With PET-MAD-S 1.6 (machine-learned potential), we obtain for In5PAs2Sb2 (R3m) (remark: metallic, and in good metals electrons carry most of the heat; the lattice part leaves out scattering by electrons, so may be too high) a lowest optical phonon at the zone centre (negative if imaginary) of 28.14 cm⁻¹, a mean lattice thermal conductivity at 300 K of 10.19 W/(m K), a lattice thermal conductivity across the c axis at 300 K of 11.04 W/(m K) and a mean lattice thermal conductivity at 300 K with a single isotope of each element of 10.22 W/(m K).
Calculations on sodium ozonide (P2₁) with PET-OMat-S (machine-learned potential) yield a lowest optical phonon at the zone centre (negative if imaginary) of 87.23 cm⁻¹.
Calculations on In₂PBi (I4̄2d) with r2SCAN yield a lowest optical phonon at the zone centre (negative if imaginary) of 36.32 cm⁻¹.
With rVV10, we obtain for PtMo2S3Se3 (P3m1) a lowest optical phonon at the zone centre (negative if imaginary) of 24.04 cm⁻¹.